gas-phase ion-pair formation e⁻ + LaPhCl2 → LaPhCl⁺ + Cl⁻ + e⁻ by ωB97M-V//ωB97X-D3(BJ) (remark: not checked against measurements) -> thermochemical threshold energy at 0 K 7.05 eV
process e⁻ + GeCl₃(NCO) → GeCl₃⁻ + NCO (DEA, gas phase) by CCSD(T)//ωB97X-D3(BJ) (remark: not checked against measurements) -> thermochemical threshold energy at 0 K 0.17 eV
gas-phase dissociative ionization e⁻ + Te(NH2)(OtBu) → Te(OtBu)⁺ + NH2 + 2 e⁻ by CCSD(T)//ωB97X-D3(BJ) (remark: not checked against measurements) -> thermochemical threshold energy at 0 K 10.35 eV
process e⁻ + Ru(PF₃)₅ → Ru(PF₃)₄⁻ + PF₃ (DEA, gas phase) by B2GP-PLYP-D3(BJ)//ωB97X-D3(BJ) (remark: not checked against measurements) -> thermochemical threshold energy at 0 K -0.95 eV
gas-phase dissociative ionization e⁻ + GaCl2(NEtMe) → GaCl2 + NEtMe⁺ (rearranged) + 2 e⁻ by CCSD(T)//ωB97X-D3(BJ) (remark: not checked against measurements) -> thermochemical threshold energy at 0 K 8.54 eV
gas-phase dissociative ionization e⁻ + Co(CO)(NO)(py) → Co(CO)(NO)⁺ + pyridine + 2 e⁻, py: pyridine by ωB97M-V//ωB97X-D3(BJ) (remark: not checked against measurements; spin-contaminated) -> thermochemical threshold energy at 0 K 8.46 eV
dissociative electron attachment to gas-phase SbH₂(NiPr₂) yielding SbH(NiPr₂)⁻ + H by r²SCAN-D4//ωB97X-D3(BJ) (remark: not checked against measurements) -> thermochemical threshold energy at 0 K 1.46 eV
the gas-phase dissociative electron attachment e⁻ + PtF(acac) → PtF⁻ + acac, acac: acetylacetonato by r²SCAN-D4//ωB97X-D3(BJ) (remark: not checked against measurements) -> thermochemical threshold energy at 0 K 1.65 eV
gas-phase ion-pair formation e⁻ + Mg(EtCp)(NH2) → Mg(EtCp)⁺ + NH2⁻ + e⁻ by CCSD(T)//ωB97X-D3(BJ) (remark: not checked against measurements) -> thermochemical threshold energy at 0 K 9.30 eV
gas-phase dissociative ionization e⁻ + Zr(GeH3)(NMe2)3 → Zr(NMe2)3⁺ + GeH3 + 2 e⁻ by B2GP-PLYP-D3(BJ)//ωB97X-D3(BJ) (remark: not checked against measurements) -> thermochemical threshold energy at 0 K 8.15 eV
gas-phase dissociative ionization e⁻ + Si(NMe2)3(OiPr) → Si(NMe2)2(OiPr) + NMe2⁺ (rearranged) + 2 e⁻ by ωB97M-V//ωB97X-D3(BJ) (remark: not checked against measurements) -> thermochemical threshold energy at 0 K 10.14 eV
gas-phase ion-pair formation e⁻ + CoCl2(OMe2) → CoCl2⁻ + Me2O⁺ + e⁻ by CCSD(T)//ωB97X-D3(BJ) (remark: not checked against measurements) -> thermochemical threshold energy at 0 K 8.43 eV
the gas-phase dissociative electron attachment e⁻ + BCl2(NiPr2) → BCl2⁻ + NiPr2 by PBE0-D3(BJ)//ωB97X-D3(BJ) (remark: not checked against measurements) -> thermochemical threshold energy at 0 K 3.88 eV
the gas-phase dissociative ionization e⁻ + Cr(CO)5(PH3) → Cr(CO)4(PH3) + CO⁺ + 2 e⁻ by B2GP-PLYP-D3(BJ)//ωB97X-D3(BJ) (remark: not checked against measurements) -> thermochemical threshold energy at 0 K 16.09 eV
gas-phase dissociative ionization e⁻ + SiMe3(NMe2) → SiMe3 + NMe2⁺ (rearranged) + 2 e⁻ by r²SCAN-D4//ωB97X-D3(BJ) (remark: not checked against measurements) -> thermochemical threshold energy at 0 K 9.69 eV
process e⁻ + Y(NCO)₃ → Y(NCO)₂⁻ + NCO (DEA, gas phase) by r²SCAN-D4//ωB97X-D3(BJ) (remark: not checked against measurements) -> thermochemical threshold energy at 0 K 3.88 eV